TiN/HfO2 (2.4 nm)/SiO2 (0.5 nm) stack with 1 Al and 2 Zr in the cap plane, 3 vacancies in the oxygen plane, 4 vacancies in the contact plane and 3 O in the second plane | Tsu-Esaki tunnelling with the PBEsol/HSE06 barrier and PBEsol band mass | log₁₀ J_g -2.51 A/cm²